| Crystal | Space group | Case | Functional | Remark | Result |
|---|---|---|---|---|---|
| reaction SiH3Cl* → SiH3* + Cl* on Si-terminated C54-TiSi2(111) precovered with 10.3 Cl per nm² | - | 1.36 nm² cell | harmonic transition-state theory on rev-vdW-DF2 | this method missed its lab check on clean surfaces' barriers; the layer has a lower arrangement that the search missed; the barrier may be too high, as the path starts above the reactants' lowest state; the surface itself rearranges; counts from the reactant's rearranged layer; the top may be too high, as its layer is in a higher form than the reactant's; may include a further rebuilding of the surface | log10 γ (reaction probability per gas-phase collision with the surface, no blocking by the layer, 300 °C) -22.4 |
| α-cristobalite SiO2(101) with 4.9 single silanols per nm² | - | etch step (*O)3SiH + HF(g) → (*O)2SiHF + *OH (HF breaking the Si-O back bond), 1.63 nm² cell | transition-state theory on HSE06-D3(BJ)//r2SCAN+rVV10 with a CCSD(T) cluster correction | r2SCAN+rVV10 missed its lab check on barriers | decadic logarithm of the barrier-crossing frequency per vacant site in s⁻¹ from the gas at 1 Torr and 250 °C -7.3; decadic logarithm of the barrier-crossing frequency per vacant site in s⁻¹ from the gas at 1 Torr and 600 °C -3.3; base-10 logarithm of the first-order rate constant in s⁻¹ for reaction of the adsorbed reactant at 25 °C -14.7; base-10 logarithm of the first-order rate constant in s⁻¹ for reaction of the adsorbed reactant at 250 °C -3.1; base-10 logarithm of the first-order rate constant in s⁻¹ for reaction of the adsorbed reactant at 600 °C 3.0 |
| 4H-carborundum | - | F–vacancy defect pair (F_C–V_C), 4H polytype, charge 0, spin 1/2, on the quasi-cubic site of C and the quasi-cubic site of C, about C1 symmetry, nucleus: C with 4 Si at 1.86 to 1.89 Å, 1.86 Å from the atom with the most spin | HSE06 | - | smallest-magnitude principal value of the ¹³C hyperfine tensor 0.82 MHz; ¹³C hyperfine principal value A_2 (intermediate in magnitude) 0.89 MHz; largest-magnitude principal component of the carbon-13 HFC tensor 10.4 MHz; core spin-polarisation contribution to the ¹³C Fermi contact term -1.98 MHz |
| the second intermediate in the aqueous cleavage of the Sn-O bond of Sn(OH)3-OSn(OH)3 (a cluster model of SnO2) by HF2⁻ with NH4⁺ | - | 3 further explicit waters, etchant at 1 mol/L, its parts already together, a path on which the metal first binds the new group; at this point: with the bond whole and a new group other than water on the metal | ωB97M-V/SMD//B3LYP-D4 | - | Sn(central)–O(leaving) Wiberg index 0.41; IAO partial charge of the central Sn 2.01 e; partial charge on the leaving oxygen from intrinsic atomic orbital analysis -0.86 e |
| the gas-phase dissociative electron attachment e⁻ + GeH2(py) → GeH(py) + H⁻ | - | py: pyridine | B2GP-PLYP-D3(BJ)//ωB97X-D3(BJ) | not checked against measurements | thermochemical threshold at 0 K 2.34 eV |
| initially unpassivated, dimerized silicon (100) in the buckled p(2×2) structure, after adsorbing 16.9 fluorine atoms per nm² | - | reaction HF(g) → F(surface) + 1/2 H2(g), 1.18 nm² cell | r2SCAN+rVV10 | this method missed its lab check on metals; a rebuilt layer, which a real surface needn't reach | cumulative average reaction energy up to this coverage, starting from zero -1.70 eV |
| copper dialuminide | #140 | Ga at the Cu position (Ga_Cu) | r2SCAN | not checked against measurements | heat of solution of gallium (references: bulk Ga and bulk Cu) 0.81 eV |
| (111) facet of Y2O3 in the bixbyite structure, hydroxylated to 3.1 bridging OH per nm² | - | C atom (in C6H6N; bonded to H and 2 C; C-C 1.38 to 1.40 Å; one of 2 alike) of the adsorbed product of the step OH* + aniline → NHPh* + H2O, coverage 0.52 per nm² | PBEsol ΔSCF on r2SCAN+rVV10 geometries | not checked against measurements; the product may have lower forms | core-level C 1s binding-energy shift (relative to C bonded to H and 2 C in gaseous aniline, 1.39 and 1.40 Å from its heavy neighbours) -1.01 eV |
| amorphous oxide of Ga and Zn in the atomic ratio 1:2 | - | Zn atom (bonded to 4 O at 2.02 to 2.12 Å), defect-free, quenched sample 1 | HSE06 on r2SCAN geometries | such values missed their lab check; a learned potential made the glass | C_Q(⁶⁷Zn) -14.9 MHz |
| CF3CO → CF3 + CO (gas phase) | - | parent molecule: trifluoroacetyl radical | PBE0-D3(BJ)//ωB97X-D3(BJ) | not checked against measurements | dissociation energy at 0 K 0.46 eV |
| amorphous-SiO2/β-Ga2O3(-201) stack | - | O atom (bonded to 2 Si at 1.62 to 1.64 Å with an angle of 154°; 6.2 Å into the amorphous SiO2 from the interface) in a stack | PBEsol ΔSCF on HSE06 geometries | atoms' shifts narrowly missed their lab check; one small model of the interface; includes this model's interface dipole | E_B(O 1s) − mean E_B(O 1s, β-Ga2O3 interior) 1.53 eV; initial-state part of the O 1s shift (relative to the mean line inside the β-Ga2O3) 0.05 eV; final-state (screening) part of the O 1s shift (relative to the mean line inside the β-Ga2O3) 1.48 eV |
| post-reaction complex of the ligand exchange NbI5 + Al(CH3)3 → Nb(CH3)I4 + Al(CH3)2I in the gas phase | - | singlet | PW6B95-D3(BJ)//ωB97X-D3(BJ) | not checked against measurements | H − H(separated reactants) at 298 K -106.4 kJ mol⁻¹ |
| Hf0.5Zr0.5O2:Al (6.25 cat%) in the monoclinic P21/c phase with compensating V_O on 1.56% of sites | - | clamped to the polar phase's (111) plane at +2% biaxial strain, in its own lowest orientation, one quasi-random Hf15Zr15Al2O63 cell | r2SCAN+rVV10 | - | ECN(O) 3.3; mean O bond length 2.111 Å |
| amorphous InGaZnO4 of low density (5.24 g/cm³) | - | O atom (bonded to 3 In; 2.79 Å from the defect) at an O vacancy holding one H (charge +1; as H on metal; the missing O was bonded to 2 In and 1 Ga; nearest metals In at 2.0 Å, Ga at 2.0 Å, In at 2.1 Å, Ga at 3.0 Å and In at 3.5 Å) | r2SCAN | such values missed their lab check; a learned potential made the glass | ¹⁷O quadrupolar coupling constant C_Q 4.68 MHz; quadrupolar asymmetry parameter η_Q 0.60 |
| α-gallium mononitride | - | F–F defect pair (F_i–F_i), in its lowest form at each charge | HSE06 | not checked against measurements | (−/2−) thermodynamic transition level above the valence band edge 2.11 eV; pressure coefficient of the (-1/-2) transition level relative to the valence band maximum 9 meV/GPa; pressure coefficient of E_C − ε(-1/-2) 30 meV/GPa |
| ferroelectric lithium metaniobate | #161 | Mg in an interstitial position (Mg_i) | DD-RSH-CAM | a lower state may be missing; the guest may have taken a host atom's site; this method missed its lab check on levels | 300 K emission peak width (FWHM) for capture of a VBM hole by the +1 charge state 0.73 eV |
| gas-phase reaction W(OiPr)6 → W(OH)(OiPr)5 + propene | - | - | ωB97M-V//PBE0-D3(BJ) | not checked against measurements | enthalpy of activation at 298 K (one step) 229.1 kJ mol⁻¹; ΔG‡ (298 K, 1 bar), one step 224 kJ mol⁻¹; ΔG‡ (500 K, 1 bar), one step 220 kJ mol⁻¹; ΔG‡ (700 K, 1 bar), one step 216 kJ mol⁻¹ |
| dissociation of adsorbed AlF2 into adsorbed AlF and F on the Al/Rh-terminated RhAl(110) surface | - | - | rev-vdW-DF2 | this method missed its lab check | activation energy from the adsorbed reactant 0.85 eV |
| single HF molecule on suspended graphene with one H-terminated nanopore (one six-atom ring missing, one H on each of 6 rim atoms) | - | in its physisorption well | r2SCAN+rVV10 | - | perpendicular distance d of the centre of mass from the sheet's central plane 1.78 Å; lateral distance of the center of mass from the defect center 0.58 Å; angle between the line from the molecule's F to its H and the normal that points away from the sheet 96 degrees; Bader net charge Q_mol on the molecule -0.02 e; d_min(H_mol–C_sheet) 2.40 Å; shortest distance from the molecule's H to the sheet's H 2.12 Å |
| isolated neutral Se–Sr atom pair | - | lowest electronic state found, head-on collision, by centre-of-mass energy | scalar-relativistic r2SCAN | not checked against measurements | r_min at 1000 eV 0.620 Å; r_min at 3000 eV 0.4376 Å |
| β-gallium sesquioxide | #12 | N in an interstitial position (N_i), net spin 1 μB at charge +4 and 0 μB at charge +3 | r2SCAN | the same atoms are lower as another defect; one charge would lose its carrier to a band | mass-weighted structural difference ΔQ = (Σ m_i ΔR_i²)^½ between charge states +4 and +3 2.71 amu^½ Å; maximum atomic displacement between charge states +4 and +3 0.20 Å |
| 2H-MoSe2 | P63/mmc | interstitial Cl | r2SCAN+rVV10 with HSE06 band edges | a lower state may be missing | (+/−) thermodynamic transition level above the valence band edge 0.32 eV; (+/−) thermodynamic transition level below the conduction band edge 1.08 eV |
| Hf0.5Zr0.5O2:Sr (Pca2₁, 3.12% cation-site substitution, 1.56% of O sites vacant for charge balance) | - | (111) film at +2% biaxial strain, one quasi-random Zr16Hf15SrO63 cell, single domain, axis 1 the long one and 3 along the polarization as counted from fluorite | r2SCAN+rVV10 | not checked against measurements | elastic tensor component C44 81 GPa; elastic tensor component C55 67 GPa; elastic tensor component C66 101 GPa |
| amorphous In-Ga-Zn oxide (In:Ga:Zn = 5:1:6) | - | O atom (bonded to 2 In and 1 Zn; 2.51 Å from the defect) at an O vacancy (charge +2; the missing O was bonded to 3 In; nearest metals In at 2.3 Å, In at 2.5 Å, In at 3.0 Å, In at 3.2 Å and In at 3.3 Å) | HSE06 on r2SCAN geometries | such values missed their lab check; a learned potential made the glass; includes a lasting rearrangement of the glass | ¹⁷O quadrupolar coupling constant C_Q 5.79 MHz |
| bare Ru(0001) versus methylated amorphous SiO2 (a model of SiOCH), with 2.8 Si-CH3 and 1.4 OH per nm² | - | initial uptake of tricarbonyl(trimethylenemethane)ruthenium after the inhibitor 1,3-dimethylimidazol-2-ylidene (100 Pa; a layer with a one-molecule gap in each cell wherever it stays), precursor at 10 Pa | transition-state theory on rev-vdW-DF2//r2SCAN+rVV10 (no better than guessing on published processes) | this method missed its lab check on sticking probabilities; first steps on ideal surfaces, not a film's selectivity; one patch of a glass that a learned potential made; the limits are for a further step that takes 1 s or no time; the slab may have a lower form; this approach missed its lab check on selectivity; uptake on Ru(0001) is rough; uptake on SiOCH may be too low | lower limit of log10 of the uptake-rate ratio Ru(0001)/SiOCH at 250 °C 1.5; lower limit of log10 of the uptake-rate ratio Ru(0001)/SiOCH at 350 °C 1.2; upper bound on log10 of the uptake-rate ratio, Ru(0001) to SiOCH, at 250 °C 3.9; upper bound on log10 of the uptake-rate ratio, Ru(0001) to SiOCH, at 350 °C 5.3 |
| gaseous butylamine (BuNH2) | - | C atom (bonded to 2 H and 2 C; C-C 1.52 Å), isolated molecule | r2SCAN on r2SCAN+rVV10 geometries | - | ground-state QTAIM charge of C 0.08 e; Bader charge on C in the core-hole state, including the charge of the hole -1.07 e |
| reaction Al(dmap)(CH3)2* → Al(dmap)(CH3)* + CH3* on Cu(111) | - | dmap: 1-dimethylamino-2-propoxide | harmonic transition-state theory on r2SCAN+rVV10//rev-vdW-DF2 | the same calculation in rev-vdW-DF2 missed its lab check on barriers | lg(k_fwd/s⁻¹) at 200 °C 7.9; lg(k_fwd/s⁻¹) at 300 °C 8.6; lg(k_fwd/s⁻¹) at 400 °C 9.1; log10 of the backward rate constant in site⁻¹ s⁻¹ at 300 °C and unit coverages 7.6; base-10 logarithm of the reactive sticking coefficient at 300 °C 0.0 |
| anatase-phase TiO2 | - | (101) film at +2% biaxial strain, space group C2/m, the ideal anatase cell's axes | LDA | not checked against measurements | a 3.695 Å; cell parameter along the b axis 3.817 Å; length of lattice vector c 9.602 Å; V/f.u. 33.85 Å3; largest cell-angle deviation Δθ_max from 90° 1.5 degrees |
| I⁻ production by DEA to gas-phase TeI4 with TeI3 as the neutral fragment | - | - | PBE0-D3(BJ)//ωB97X-D3(BJ) | not checked against measurements | thermochemical threshold at 0 K -1.82 eV |
| fcc Al Σ5 (210)[001] symmetric tilt grain boundary with Cu segregant | - | interstitial, 1.12 solute atoms per nm² | LAK + Landauer transport | the same calculation in r2SCAN missed its lab check on pure metals' clean boundaries; may not be converged | Δγ_GB (specific resistance change from the clean GB) -0.005 fΩ m²; RA product 0.444 fΩ m²; average probability of electron reflection 38.1 %; area-normalised Landauer conductance, G/A 0.8569 ×10¹⁵ S/m² |
| isolated neutral K–Cd atom pair | - | lowest electronic state found | scalar-relativistic r2SCAN | - | energy of the HOMO with the atoms 3.25 Å apart -2.54 eV; energy of the HOMO with the atoms 3.5 Å apart -2.57 eV |
| Zr4Al3 | #191 | (11-20) top surface, current along [0001], single crystal with fully diffuse surfaces | r2SCAN + a Boltzmann size-effect model | not checked against measurements; its bulk resistivity comes from a calculation that missed its lab check | 295 K resistivity of a 5 nm-thick film 18.1 μΩ·cm; 295 K resistivity of a 10 nm-thick film 16.5 μΩ·cm; 295 K resistivity of a 20 nm-thick film 15.6 μΩ·cm |